amorphous Ti0.29Te0.71O2
functional: r²SCAN+rVV10
remark: a learned potential made the glass
Born effective charge averaged over O atoms: -2.36 e
Born effective charge averaged over Te atoms: 4.49 e
Born effective charge averaged over Ti atoms: 5.33 e

amorphous Si0.52Al0.48O1.76
functional: r²SCAN+rVV10
remark: a learned potential made the glass
Born effective charge averaged over Al atoms: 2.69 e
Born effective charge averaged over O atoms: -1.67 e
Born effective charge averaged over Si atoms: 3.17 e

amorphous Ti0.83Pb0.17O1.83
functional: r²SCAN+rVV10
remark: a learned potential made the glass
Born effective charge averaged over O atoms: -2.69 e
Born effective charge averaged over Pb atoms: 3.45 e
Born effective charge averaged over Ti atoms: 5.22 e

amorphous Pb0.26Al0.17Bi0.12Te0.45O1.595
functional: r²SCAN+rVV10
remark: a learned potential made the glass
Born effective charge averaged over Al atoms: 2.96 e
Born effective charge averaged over Bi atoms: 4.06 e
Born effective charge averaged over O atoms: -2.17 e
Born effective charge averaged over Pb atoms: 3.06 e
Born effective charge averaged over Te atoms: 3.71 e